When Al4Zn9Ba in #140 is calculated with r²SCAN, the reflectivity for light of wavelength 450 nm is 73 %, the reflectivity for light of wavelength 550 nm is 69 %, the reflectivity for light of wavelength 633 nm is 70 % and the reflectivity for light of wavelength 650 nm is 71 %.
When V3CSb in Cmcm is calculated with r²SCAN, the avg. Bader charge (V) is 1.01 e, the avg. Bader charge (C) is -1.92 e and the avg. Bader charge (Sb) is -1.10 e.